{"formula": "bare W(100) surface", "case": "one impact of a neutral 25 eV He atom, 0° incidence along the surface normal, b = 1.45 Å and b = 1.70 Å for two top-layer W atoms, T_s = 0 K", "xc": "r2SCAN molecular dynamics", "remark": "one trajectory, not a mean", "outgoing kinetic energy of the scattered helium projectile [eV]": 15.58, "He energy retention on reflection [%]": 62.3, "exit angle of the scattered He from the surface normal [degrees]": 15, "scattering angle θ of reflected helium (from the direction of incidence) [degrees]": 165}